Simulation summary

Calculations on a surface Hf atom (bonded to 4 O and 2 H; 0.9 Å below the adsorbate-free surface's top heavy atom) beside reacted SiH3(NiPr2) (split into C6H16NSi (on Hf and O) and H (on Hf)) on bare monoclinic HfO2(001) (coverage 0.95 per nm²) with HSE06 ΔSCF on r²SCAN+rVV10 geometries (remark: its lab check passed, but had no case like this; the surface is metastable, as it has a lower form; its calibration, in a metal, may not carry over; other products may be lower; less sure for a transition metal in a compound) yield an E$_{B}$(Hf 4f7/2) (adsorbate-free surface E$_{vac}$ = 0, calibrated to one experimental line) of 21.98 eV.
Calculations on a freestanding 0.83 nm (101) film of Al$_{3}$Zr (zirconium trialuminide) (I4/mmm, #139) (D023 structure, 17 atomic layers, both faces Al-terminated and cut 0.49 Å above the next Al layer, 300 K, current along [010], by projection on atomic spheres) with r²SCAN yield a fraction of the ballistic conductance carried by layer 1 from the top (Al) of 4.1 %, a fraction of the ballistic conductance carried by layer 2 from the top (Al) of 3.9 %, a fraction of the ballistic conductance carried by layer 3 from the top (Al) of 2.4 %, a fraction of the ballistic conductance carried by layer 4 from the top (Zr) of 19.5 %, a fraction of the ballistic conductance carried by layer 5 from the top (Al) of 2.2 % and a fraction of the ballistic conductance carried by layer 6 from the top (Zr) of 13.8 %.
With PBEsol on r²SCAN geometries, we obtain for Ir on Pt's site at the top of the slip by 1/6[11-2] on (111) in Pt (Fm-3m) (remark: not checked against measurements) a segregation energy at the site closest to the fault plane (negative = bound) of 0.031 eV and a segregation energy at the lowest-energy site near the fault (negative = bound) of -0.022 eV.
Calculations on polar orthorhombic (Pca21) ZrO2 with Mg on 3.12% of the cation sites and Mo on 3.12% of the cation sites (stress-free, one quasi-random Zr30MgMoO64 cell, uniform polarization reversal through the tetragonal structure) with GGA-PBEsol (remark: the same calculation in r2SCAN+rVV10 missed its lab check; real films switch at far lower fields) yield an intrinsic switching field from the maximum slope of the energy path, forward of 8.1 MV/cm and an intrinsic switching field from the maximum slope of the energy path, backward of 8.0 MV/cm.
Calculations on an O atom (bonded to 4 Zn at 1.93 to 2.20 Å) in non-crystalline In–Ga–Zn oxide with [In]:[Ga]:[Zn] = 1:3:6 (defect-free, quenched sample 6) with r²SCAN with semicore states (remark: such values missed their lab check; a learned potential made the glass; the sign means little, as η is near 1) yield a ¹⁷O quadrupolar coupling constant C_Q of -1.23 MHz.
With LAK on r²SCAN geometries, we obtain for an O atom (neighbours In at 2.09 Å (which has 4 O), In at 2.15 Å (5 O), In at 2.20 Å (4 O); 2.6 Å from the defect) at an O vacancy with one H 2.6 Å away (charge 0; as H on metal; the missing O was bonded to 3 In and 1 Zn; the metals nearest to the vacant site are In at 1.8 Å, Zn at 1.9 Å, In at 2.2 Å, In at 2.7 Å and In at 3.4 Å) in amorphous In-Zn mixed oxide with a molar In-to-Zn ratio of 2:1 (remark: not checked against measurements; a learned potential made the glass; the structure isn't a minimum in HSE06; it may ionize in a larger cell; this form is never the stable one in HSE06) an A$_{iso}$(¹⁷O) of -34.1 MHz, an oxygen-17 principal hyperfine parameter A of smallest magnitude of -24.5 MHz, a principal ¹⁷O hyperfine coupling constant of intermediate magnitude of -24.9 MHz and an oxygen-17 principal hyperfine parameter A of largest magnitude of -52.8 MHz.
Calculations on gallium-site boron in ordered Ga$_{0.125}$Al$_{0.875}$N (Cm, #8) (an ordered alloy) with DD-RSH-CAM yield a luminescence band width at 300 K for capture of an electron by the defect with charge +1 of 0.74 eV.
With harmonic transition-state theory on optB88-vdW//rev-vdW-DF2, we obtain for the reaction Co(tmeda)(C2H5)Cl* → Co(tmeda)(C2H4)Cl* + H* on Co(0001) (tmeda: tetramethylethylenediamine) (remark: the same calculation in rev-vdW-DF2 missed its lab check on barriers; a bond is so stretched that an adsorbate may be little more than its pieces; the barrier may be far too high, as the path may not begin at the reactant's lowest pose; further bonds break past the saddle) a log10 of the site-normalized backward rate constant in s⁻¹ at unit coverages, 300 °C of -5.2.
Calculations on Mn_6 on clean Si(100)-p(2×2) with buckled dimers (lowest form found, unreacted with the surface) with rev-vdW-DF2 (remark: the same calculation in r2SCAN+rVV10 missed its lab check; an atom lies within the surface; the flat form isn't level) yield an average energy per atom needed to remove all atoms of the cluster from the surface to vacuum as free atoms of 3.21 eV and an E_3 + E_3 − E$_{N}$ (adsorbed clusters, N the total number of atoms) of 1.40 eV.
Calculations on the reaction Rh(MeCp)(chd)* + O* → Rh(cyclo[CH2CHCHCHCHCH])(MeCp)* + OH* on Rh(211) precovered with 7.9 O per nm² (1.78 nm² cell, chd: 1,3-cyclohexadiene) with harmonic transition-state theory on r²SCAN+rVV10//rev-vdW-DF2 (remark: the same calculation in rev-vdW-DF2 missed its lab check on clean surfaces' barriers; the layer rearranges into a higher form than its reference, and a lower one may exist; an adsorbate's ring lies on the surface, and has nearly left its metal; the slab's lower magnetic state isn't used; may be too fast, as any rise to the separated fragments isn't counted) yield a common logarithm of the rate constant of the forward reaction in s⁻¹ per site, at 200 °C and unit coverages of 3.6, a common logarithm of the rate constant of the forward reaction in s⁻¹ per site, at 300 °C and unit coverages of 5.1 and a common logarithm of the rate constant of the forward reaction in s⁻¹ per site, at 400 °C and unit coverages of 6.2.
Calculations on polar o-Hf$_{0.25}$Zr$_{0.75}$O$_{2}$ with 12.5% of the cations replaced by La and 3.12% of the O sites left vacant as compensation (stress-free, one quasi-random Zr21Hf7La4O62 cell, uniform polarization reversal with oxygen crossing the cation planes, through Pbcm) with r²SCAN+rVV10 (remark: not checked against measurements; the polar phase is strongly distorted; includes an atom's hop to another site) yield a barrier height for polarization switching of 173.6 meV per formula unit, a ΔE between final and initial polarization states, E$_{final}$ − E$_{initial}$, with dopants kept on their original sites of 29.0 meV per formula unit and a spontaneous polarization P$_{s}$ (half the switched charge along c) of 74.9 μC/cm2.
With LC-ωPBE-D3(BJ)/SMD//B3LYP-D4, we obtain for the aqueous cleavage of the Si-O bond of SiF3-OAl(OH)3⁻ (a cluster model of a silicate of Al) by HF with H3O⁺ (3 further explicit waters, etchant at 1 mol/L, its parts already together, associative path) (remark: this method missed its lab check; the change with temperature is unreliable; the metal has fewer neighbors than in many solids, so may react far more easily than its film; the metal may hold too few waters; forms with a further bridge, which can be much lower, were left out) a log10(k$_{Eyring}$/s⁻¹) per bond at 80 °C with 1 mol/L pre-associated etchant of 6.2.
With r²SCAN+rVV10, we obtain for Mn_1 on Ir(100) (remark: this method missed its lab check on metal adatoms) an adsorption energy referenced to the isolated gas-phase atom (negative if bound) of -4.818 eV.
Calculations on single Sr atom on freestanding 1H-phase WS$_{2}$ monolayer with both S atoms removed from each of two neighbouring columns (where it lands, in a periodic sheet of 77 atoms) with r²SCAN+rVV10 yield a highest occupied level relative to vacuum on the atom side of -4.57 eV and an absolute LUMO level on the vacuum scale, atom side of -3.83 eV.
With RPBE on r²SCAN geometries, we obtain for Li on Al's site in V2AlC (P63/mmc) (remark: not checked against measurements) a Li impurity formation energy, referenced to bulk Li and bulk Al of 1.21 eV.
With RPBE//rev-vdW-DF2, we obtain for CH$_{3}$NH$_{2}$ on the θ-CuAl$_{2}$(101) surface terminated by Al and Cu (remark: the same calculation in rev-vdW-DF2 missed its lab check) an adsorption energy E$_{ads}$ (negative = bound) of -0.56 eV and a formation energy referenced to gas-phase CH$_{4}$, NH$_{3}$ and H$_{2}$ of 0.60 eV.